Computed values

rev-vdW-DF2 predicts that Mo(cyclo[CCHCHCHCH]) adsorbed on Mo/Si-terminated tetragonal MoSi2(110) (remark: this method missed its lab check) has a ΔEf (vs. Mo(s), CH4(g), H2(g)) of 5.56 eV.
RPBE//rev-vdW-DF2 gives Al(C2H5)/RuAl(110) with mixed Al/Ru termination (remark: the same calculation in rev-vdW-DF2 missed its lab check) a ΔEf (vs. Al(s), CH4(g), H2(g)) of 0.35 eV.
r2SCAN+rVV10//rev-vdW-DF2 predicts that OCCHCO_ads on rhodium (100) (remark: the same calculation in rev-vdW-DF2 missed its lab check) has a reaction energy to form it from the gases H2O, CH4 and H2 of 4.08 eV.
rev-vdW-DF2 gives SiH3SiH2 adsorbed on Ru/Si-terminated CsCl-type RuSi(110) precovered with 14.4 F per nm² (0.97 nm² surface supercell) (remark: this method missed its lab check on clean surfaces; the surface itself rearranges; the layer rearranges into a lower form than its reference; an adsorbed state may be short-lived; the search may have missed a lower arrangement of the layer; may include a further rebuilding of the surface; the layer is metastable) a formation energy (reference species: SiH4(g), H2(g)) of 0.14 eV.
DFT-HSE06 predicts that a vacant Si site near the boundary between Si4O5N2 and a Si(001) substrate (site coordinated to 4 Si in the Si layer, 3.4 Å from interface 1, Fermi level at the top of the Si valence band, with respect to elemental Si) (remark: one site in one model; a nearby site is lower; a lower state of another sort isn't counted; not checked against measurements) has a defect formation energy E_f for q = +2 of 4.39 eV, a defect formation energy E_f for q = +1 of 4.25 eV and a defect formation energy E_f for q = -1 of 5.06 eV.
DFT-r2SCAN predicts that interstitial O near the SiO2 interfaces with the +c and −c polar faces of 4H-SiC (interface model 3) (2.8 Å into the amorphous SiO2 from interface 1, the Si face, (0001), of 4H-SiC against SiO2, bonded to 2 Si at charge 0, bonded to 2 Si at charge -2, Fermi level at the VBM of 4H-SiC, against O2 molecules) (remark: one site in one model; not checked against measurements) has a defect formation energy E_f for q = -1 of 2.37 eV and a defect formation energy E_f for q = -2 of 3.93 eV.
rev-vdW-DF2 predicts that surface-bound Ni(CH3N(CH3)CH2CHN(CH3)CH3)Cl2 on NiAl(100) with aluminum termination (remark: this method missed its lab check; some starts fell apart, so it may be short-lived) has a formation energy referenced to solid Ni and gas-phase CH4, NH3, HCl and H2 of 0.06 eV.
DFT-r2SCAN predicts that an In vacancy near the interface of HfO2 on In-terminated InAs(001) (6.7 Å into the InAs from interface 2, the lower cation-terminated (001) face of InAs against HfO2, at a site bonded to 4 As, Fermi level at the VBM of InAs, against tetragonal In) (remark: one site in one model; a broken-symmetry spin state; not checked against measurements) has a defect formation energy E_f for q = -1 of 3.73 eV.
DD-PBE0 gives interstitial H in amorphous In-Ga-Sn oxide (In:Ga:Sn = 4:1:1) (mean over sites, Fermi level at the conduction band minimum, against ½H2) (remark: a learned potential made the glass; not checked against measurements) an E^f (q = +1) of -0.92 eV and a formation energy E_form at net charge -1, using only hydride-type structures at net charge -1 of 1.21 eV.
RPBE//rev-vdW-DF2 predicts that SiHI2/CH-covered tetragonal WSi2(112) (Si-terminated, 6.4 CH/nm²) (1.24 nm² surface supercell) (remark: the same calculation in rev-vdW-DF2 missed its lab check on clean surfaces; the surface itself rearranges; the layer rearranges into a higher form than its reference, and a lower one may exist) has a reaction energy to form it from the gases HI, SiH4 and H2 of -1.39 eV.
DFT-HSE06 gives extra O atom at an interstitial site near the amorphous Al2O3/amorphous In3GaZn2O8 interface (3.4 Å into the amorphous In3GaZn2O8 from interface 2, bonded to 1 In + 1 O + 1 Zn at charge 0, bonded to 1 In + 2 Zn at charge -2, Fermi level at the VBM of amorphous In3GaZn2O8, against O2 molecules) (remark: one site in one model; not checked against measurements) a defect formation energy E_f for q = 0 of 0.60 eV and a defect formation energy E_f for q = -1 of 2.59 eV.
r2SCAN+rVV10//rev-vdW-DF2 predicts that Hf(cyclo[CCHCHCHCH])Cl adsorbed on Hf/N-terminated HfN(100) (remark: the same calculation in rev-vdW-DF2 missed its lab check) has a formation energy (reference phases: Hf(s), CH4(g), HCl(g), H2(g)) of 2.27 eV.
optB88-vdW//rev-vdW-DF2 gives Pt(cyclo[C(CH2)CHCHCHCH])(CH3)3 adsorbed on Pt(111) (remark: the same calculation in rev-vdW-DF2 missed its lab check; an adsorbate's ring lies on the surface, and has nearly left its metal) a ΔEf (vs. Pt(s), CH4(g), H2(g)) of 7.42 eV.
HISS gives a single added water, H₂O or 2OH, in amorphous In–Ga–O (In:Ga = 1:5 at.) (mean over void-neighbouring sites, Fermi level at the conduction band minimum, with gaseous water as reference) (remark: a learned potential made the glass; not checked against measurements, and a related check on crystals missed; without dispersion) a formation energy for the two-OH form at charge 0 of -0.78 eV and a formation energy, charge 0, as a whole molecule of -0.40 eV.
DFT-HSE06 gives extra H atom at an interstitial site near the amorphous HfO2/amorphous In2O3 interface (d = 3.2 Å from interface 1 into a-In2O3, bonding: 1 O (q = +1), 1 In (q = -1), EF = VBM of a-In2O3, reference: molecular H2) (remark: one site in one model; not checked against measurements) a defect formation energy E_f for q = +1 of -3.34 eV.
HISS predicts that a Ga vacancy near the HfO2/GaN(0001) interface (0.9 Å into the GaN from interface 1, the Ga face, (0001), of GaN against HfO2, at a site bonded to 3 N + 1 O, Fermi level at the VBM of GaN, against α-Ga) (remark: one site in one model; includes a wider rearrangement of the stack; a hybrid's energy for a metal is a doubtful reference; not checked against measurements) has a defect formation energy E_f for q = 0 of 7.25 eV.
DFT-r2SCAN predicts that interstitial H close to the interface of HfO2 on the Ga-terminated (001) surface of GaAs (0.1 Å into the amorphous HfO2 from interface 2, the lower cation-terminated (001) face of GaAs against HfO2, bonded to 1 O at charge +1, bonded to 1 Ga + 1 Hf at charge -1, Fermi level at the VBM of GaAs, against H2 molecules) (remark: one site in one model; not checked against measurements) has a defect formation energy E_f for q = +1 of 0.05 eV and a defect formation energy E_f for q = -1 of 1.50 eV.
RPBE//rev-vdW-DF2 predicts that HCO on Ru(0001) in the presence of preadsorbed Cp (1.3 × 10¹⁴ cm⁻²) (1.59 nm² surface supercell) (remark: the same calculation in rev-vdW-DF2 missed its lab check on clean surfaces; an adsorbed state may be short-lived) has a reaction energy to form it from the gases CH4, H2O and H2 of 1.84 eV.
DFT-r2SCAN gives a P vacancy near the interface between HfO2 and In-terminated InP(001) (8.0 Å into the InP from interface 1, the upper cation-terminated (001) face of InP against HfO2, at a site bonded to 4 In, Fermi level at the VBM of InP, against black P) (remark: one site in one model; not converged with the cell's size; not checked against measurements) a defect formation energy E_f for q = +3 of 2.15 eV, a defect formation energy E_f for q = +2 of 2.28 eV and a defect formation energy E_f for q = +1 of 2.01 eV.
RPBE//rev-vdW-DF2 predicts that SiH3SiH2 adsorbed on a silicon-terminated CoSi2(111) slab precovered with 9.0 chlorine atoms per nm² (1.12 nm² surface supercell) (remark: the same calculation in rev-vdW-DF2 missed its lab check on clean surfaces; the layer rearranges into a higher form than its reference, and a lower one may exist; an adsorbed state may be short-lived; may include a further rebuilding of the surface) has a formation energy (reference species: SiH4(g), H2(g)) of 2.38 eV.
optB88-vdW//rev-vdW-DF2 predicts that N(CH3)2 on the Al/Rh-terminated (110) surface of RhAl at an initial Cl coverage of 4.0 atoms nm⁻² (1.01 nm² surface supercell) (remark: the same calculation in rev-vdW-DF2 missed its lab check on clean surfaces; the layer rearranges into a higher form than its reference, and a lower one may exist) has a reaction energy to form it from the gases CH4, NH3 and H2 of 1.33 eV and an adsorption energy penalty vs. the clean surface (positive = weaker binding) of 0.05 eV.
DFT-HSE06 predicts that Sn-on-In substitutional defect near the amorphous HfO2/amorphous In3GaZn2O8 heterointerface (4.0 Å into the amorphous In3GaZn2O8 from interface 2, at a site bonded to 5 O, Fermi level at the VBM of amorphous In3GaZn2O8, against grey Sn and tetragonal In) (remark: one site in one model; a hybrid's energy for a metal is a doubtful reference; not checked against measurements) has a defect formation energy E_f for q = +1 of -2.11 eV.
HISS predicts that interstitial O near the interface of amorphous Al2O3 on amorphous InGaZnO4 (4.4 Å into the amorphous InGaZnO4 from interface 1, bonded to 2 O at charge +2, bonded to 2 Ga + 1 Zn at charge -2, Fermi level at the VBM of amorphous InGaZnO4, against O2 molecules) (remark: one site in one model; the defect moves or rebonds away from this site; not checked against measurements) has a defect formation energy E_f for q = 0 of 0.56 eV.
DFT-HSE06 gives an O vacancy near the amorphous SiO2/β-Ga2O3(-201) interface (5.7 Å into the amorphous SiO2 from interface 1, at a site bonded to 2 Si, Fermi level at the VBM of β-Ga2O3, against O2 molecules) (remark: one site in one model; not checked against measurements) a defect formation energy E_f for q = +1 of 4.59 eV and a defect formation energy E_f for q = 0 of 5.45 eV.
r2SCAN+rVV10//rev-vdW-DF2 gives a CH3CH(CH3)NH surface species on NiSi(010) with Ni and Si in the outermost layer (axis lengths b < a < c) (remark: the same calculation in rev-vdW-DF2 missed its lab check) a reaction energy to form it from the gases CH4, NH3 and H2 of 0.79 eV.
DFT-r2SCAN predicts that Si on Hf's site near the interface of monoclinic HfO2(001) on amorphous SiO2 (1.3 Å into the monoclinic HfO2 from interface 1, at a site bonded to 7 O, Fermi level at the VBM of monoclinic HfO2, against Si and hcp Hf) (remark: one site in one model; not checked against measurements) has a defect formation energy E_f for q = +2 of 2.39 eV, a defect formation energy E_f for q = +1 of 2.75 eV, a defect formation energy E_f for q = 0 of 3.14 eV, a defect formation energy E_f for q = -1 of 7.75 eV and a defect formation energy E_f for q = -2 of 11.83 eV.
optB88-vdW//rev-vdW-DF2 predicts that CF3CO_ads on iridium (100) (remark: the same calculation in rev-vdW-DF2 missed its lab check) has a ΔEf [H2O(g)/CH4(g)/HF(g)/H2(g) reference] of 3.04 eV.
optB88-vdW//rev-vdW-DF2 predicts that CH adsorbed on an aluminum-terminated Al3Ti(110) slab precovered with 10.7 nitrogen atoms per nm² (1.4 nm² surface supercell) (remark: the same calculation in rev-vdW-DF2 missed its lab check on clean surfaces; the surface itself rearranges; the layer rearranges into a higher form than its reference, and a lower one may exist) has a formation energy (reference species: CH4(g), H2(g)) of 0.94 eV and an adsorption energy penalty vs. the clean surface (positive = weaker binding) of -0.23 eV.
DFT-HSE06 predicts that extra Ga atom at an interstitial site near the amorphous Al2O3/amorphous InGa3Zn2O8 interface (6.8 Å into the amorphous InGa3Zn2O8 from interface 1, bonded to 4 O at charge +3, bonded to 1 In + 3 O at charge +1, Fermi level at the VBM of amorphous InGa3Zn2O8, against α-Ga) (remark: one site in one model; not converged with the cell's size; a hybrid's energy for a metal is a doubtful reference; not checked against measurements) has a defect formation energy E_f for q = +3 of -8.75 eV and a defect formation energy E_f for q = +1 of -2.81 eV.
DFT-HSE06 gives a Ga vacancy near the SiO2/GaN(1-100) interface (6.2 Å into the GaN from interface 2, at a site bonded to 4 N, Fermi level at the VBM of GaN, against α-Ga) (remark: one site in one model; a broken-symmetry spin state; a hybrid's energy for a metal is a doubtful reference; not checked against measurements) a defect formation energy E_f for q = +1 of 7.14 eV.
rev-vdW-DF2 gives Cu(CH3N(CH2)CH2CH(CH3)O)(dmap) adsorbed on Al/Cu-terminated θ-CuAl2(101) (dmap: 1-dimethylamino-2-propoxide) (remark: this method missed its lab check; the surface itself rearranges; some starts fell apart, so it may be short-lived) a formation energy referenced to solid Cu and gas-phase CH4, NH3, H2O and H2 of 6.90 eV.
HISS predicts that the C-site vacancy in the interface region of Al2O3 on a 4H-SiC(0001) substrate (5.9 Å into the 4H-SiC from interface 2, the C face, (000-1), of 4H-SiC against Al2O3, at a site bonded to 4 Si, Fermi level at the VBM of 4H-SiC, against graphite) (remark: one site in one model; not checked against measurements) has a defect formation energy E_f for q = +2 of 1.36 eV, a defect formation energy E_f for q = +1 of 3.28 eV, a defect formation energy E_f for q = 0 of 5.34 eV, a defect formation energy E_f for q = -1 of 8.61 eV and a defect formation energy E_f for q = -2 of 11.81 eV.